When amorphous germanium-tellurium-selenium (28 at.% Ge, 66 at.% Te and 6 at.% Se) is calculated with r2SCAN with HSE06's shift (remark: a learned potential made the glass), the refractive index at 1550 nm is 4.519.

We ran r2SCAN+rVV10 on a-Zn-In-W-O (cation ratio Zn:In:W = 74:13:13) (remark: a learned potential made the glass) and found that its harmonic heat capacity (100 K) is 0.204 J/(g K), its harmonic heat capacity (150 K) is 0.286 J/(g K), its harmonic heat capacity (200 K) is 0.346 J/(g K), its harmonic heat capacity (250 K) is 0.390 J/(g K), its harmonic heat capacity (300 K) is 0.422 J/(g K) and its harmonic heat capacity (400 K) is 0.462 J/(g K).